PBE gives ordered Si0.25Ge0.75O2 in Immm, no. 71 (-3% (001) biaxial strain) a longest center-to-vertex distance in the O coordination polyhedron of 1.966 Å and a relative change in the (001) interplanar spacing of 0.921 %.
PBEsol predicts that AgCu7O4 in C2/m (+4.5% biaxial strain in the (001) plane) has a longest center-to-vertex distance in the O coordination polyhedron of 1.863 Å and a relative change in the (001) interplanar spacing of -7.507 %.
r2SCAN gives LiMnO2 in Pmmn, no. 59 (+0.5% (010) biaxial strain) a longest center-to-vertex distance in the O coordination polyhedron of 2.276 Å and a relative change in the (010) interplanar spacing of -0.501 %.
r2SCAN predicts that ordered Hf0.5Ti0.5O2 in Pmmm, no. 47 (-1.5% [010] uniaxial strain) has a longest center-to-vertex distance in the O coordination polyhedron of 2.056 Å and a mean lateral strain ε_lat of 0.213 %.
PBEsol gives CdCu3O4 in Pm (+1.2% biaxial strain in the (001) plane) a longest center-to-vertex distance in the O coordination polyhedron of 2.180 Å and a relative change in the (001) interplanar spacing of -1.786 %.
PBEsol predicts that layered Li2MnO3 in C2/m (+0.75% uniaxial strain along [100]) (remark: not the ground state) has a longest center-to-vertex distance in the O coordination polyhedron of 2.159 Å and a mean lateral strain ε_lat of -0.141 %.
PBE predicts that Ba3ZrTi2O9 in Cmmm (+3% uniaxial strain along [100]) has a longest center-to-vertex distance in the O coordination polyhedron of 2.146 Å and a mean lateral strain ε_lat of -0.645 %.
PBE predicts that ordered SrHf0.5Ti0.5O3 in Amm2, no. 38 (-3% [010] uniaxial strain) has a longest center-to-vertex distance in the O coordination polyhedron of 2.095 Å and a mean lateral strain ε_lat of 0.778 %.
PBE predicts that TaNbO5 in Immm, no. 71 has a longest center-to-vertex distance in the O coordination polyhedron of 2.204 Å.
r2SCAN gives monoclinic Bi2O3 (-1.5% (010) biaxial strain) a longest center-to-vertex distance in the O coordination polyhedron of 2.590 Å and a relative change in the (010) interplanar spacing of 1.743 %.
PBE gives CdInAlO4 in Imma a longest center-to-vertex distance in the O coordination polyhedron of 2.223 Å.
PBEsol predicts that Pb2TeSeO6 in Pm, no. 6 (-1% [010] uniaxial strain) has a longest center-to-vertex distance in the O coordination polyhedron of 1.899 Å and a mean lateral strain ε_lat of 0.273 %.
PBEsol gives CuCrO2 in C2/m (+0.8% uniaxial strain along [001]) a longest center-to-vertex distance in the O coordination polyhedron of 1.974 Å and a mean lateral strain ε_lat of -0.340 %.
r2SCAN predicts that ordered Si0.75Ge0.25O2 in Pmmm, no. 47 (+1% [100] uniaxial strain) has a longest center-to-vertex distance in the O coordination polyhedron of 1.881 Å and a mean lateral strain ε_lat of -0.300 %.
PBE predicts that ordered Cd0.5Zn0.5O in Cm, no. 8 (+0.75% (001) biaxial strain) has a longest center-to-vertex distance in the O coordination polyhedron of 2.265 Å and a relative change in the (001) interplanar spacing of -0.887 %.
r²SCAN+D3(BJ) predicts that Sn7ZnO8 in Pmm2, no. 25 (-1% (001) biaxial strain) has a longest center-to-vertex distance in the O coordination polyhedron of 2.237 Å and a relative change in the (001) interplanar spacing of 0.512 %.
PBE predicts that brookite TiO2 (-2% [001] uniaxial strain) has a longest center-to-vertex distance in the O coordination polyhedron of 2.072 Å and a mean lateral strain ε_lat of 0.660 %.
PBE predicts that Hf2ZrNbO8 in Pmm2, no. 25 (+2% (001) biaxial strain) has a longest center-to-vertex distance in the O coordination polyhedron of 2.094 Å and a relative change in the (001) interplanar spacing of -0.809 %.
PBE gives Sc3AlO6 in Cm, no. 8 (-1.6% [010] uniaxial strain) a longest center-to-vertex distance in the O coordination polyhedron of 2.391 Å and a mean lateral strain ε_lat of 0.338 %.
PBEsol predicts that Ba2TiSnO6 in Amm2 has a longest center-to-vertex distance in the O coordination polyhedron of 2.088 Å.
PBEsol predicts that PbZrO3 in Amm2 (+0.5% biaxial strain in the (010) plane) has a longest center-to-vertex distance in the O coordination polyhedron of 2.203 Å and a relative change in the (010) interplanar spacing of -0.394 %.
PBEsol predicts that ordered Hf0.25Ti0.75O2 in C222, no. 21 has a longest center-to-vertex distance in the O coordination polyhedron of 2.098 Å.
PBEsol predicts that ordered Ge0.5Si0.5O2 in Cmmm, no. 65 (+1% (001) biaxial strain) has a longest center-to-vertex distance in the O coordination polyhedron of 1.952 Å and a relative change in the (001) interplanar spacing of -0.562 %.
PBE gives FePO4 in Cmcm (-2% biaxial strain in the (001) plane) a longest center-to-vertex distance in the O coordination polyhedron of 1.565 Å and a relative change in the (001) interplanar spacing of 1.688 %.